Calculated properties

Within r²SCAN, a neutral copper vacancy in rhombohedral ThCuPO [No. 166] is found to have a change in net magnetic moment per vacancy of 0.00 μ_B.